Calculated properties

| Formula | Space group | Method | Result |
|---|---|---|---|
| Hf2NbGe2 | P4/mbm | r²SCAN | abs(CQ) for Nb 6.71 MHz; Nb NQR frequency ν_NQR (highest line) 1.12 MHz; Vzz at the Ge nucleus 7.22 ×10²¹ V/m²; (Vxx − Vyy)/Vzz at the Ge site 0.36; abs(CQ) for Ge 34.2 MHz; Ge NQR frequency ν_NQR (highest line) 5.64 MHz |
| Sr2CaZn | P4mm | r²SCAN | abs(CQ) for Zn 1.05 MHz; Zn NQR frequency ν_NQR (highest line) 0.316 MHz |
| Ti3MoPd | Cmcm | r²SCAN | abs(CQ) for Pd 43.8 MHz; Pd NQR frequency ν_NQR (highest line) 13.0 MHz |
| Ba2Ni4CuSi4 | C2/m | r²SCAN | abs(CQ) for Cu 14.7 MHz; Cu NQR frequency ν_NQR (highest line) 8.10 MHz |